Formula, Space group, Method, Remark, Formation energy from the elements [eV/atom]
PdNiZr4Ge2Si2, #8, BEEF-vdW, doubtful: it includes the strain energy of another functional's geometry, -0.84